## Cu3 Ni1 Ru1 (space group Imm2), shear strain of +2.25% between the [010] and [100] directions
HISS results
calculated band gap: 0.00 eV

## AgInTe2 (space group P3m1)
WC results
remark: doubtful: the average over energy may be far from the value at the Fermi level itself, and can even change the other way
mean density of states in a window of roughly ±0.2 eV centred on E<sub>F</sub>: 0.176 states/eV per atom

## MgHf5 (space group P-62m), on the lattice of MgAg5
OFR2 results
mean density of states in a window of roughly ±0.2 eV centred on E<sub>F</sub>: 0.764 states/eV per atom

## Li2 Sc1 Te4 Y1 (space group P2/m)
LDA results
atomic volume: 25.4 Å^3/atom

## As1 P1 Sb2 Ta4 (space group P-3m1), at the lattice parameters of Hf<sub>4</sub>Sb<sub>2</sub>AsP
HISS results
mean density of states in a window of roughly ±0.2 eV centred on E<sub>F</sub>: 0.473 states/eV per atom

## Fe1 Ni1 Pt1 Rh1 (space group Pmmm)
r²SCAN results
atomic volume: 13.2 Å^3/atom

## Pd1 Sc2 Zr1 (space group P4/mmm)
vdW-DF-cx results
heat of formation: -0.46 eV per atom

## K2CdSiTe4 (space group I-42m), I-42m order with 33% unlike pairs
r²SCAN results
atomic volume: 33.2 Å^3/atom